Calculated properties

D03 triiron silicide
functional: DFT-r2SCAN
DOS within ~0.2 eV of EF: 0.682 states/eV per atom
⟨vF⟩: 4.205 10⁵ m/s
spin polarization near EF: -34.71 %
max. atomic spin moment ms: 2.580 μB
lab value: ordered moment = 2.2 μB (D0_3 (AlFe3 type), for Fe, 0 K, C site)

Sc3InGa2N6 [C2/c]
functional: PET-OMAD-S (machine-learned potential)
ΔEf: -1.03 eV atom⁻¹